First-principles data

formula & symmetry & functional & result \\
\hline
hexagonal W3Ta4 & No. 191 & SevenNet-l3i5 (machine-learned potential) & volume 18.0 Å³ per atom \\
orthorhombic Al2MoW & No. 47 & optPBE-vdW & lowest zone-center optical phonon frequency (negative if imaginary) -105.5 cm^-1 \\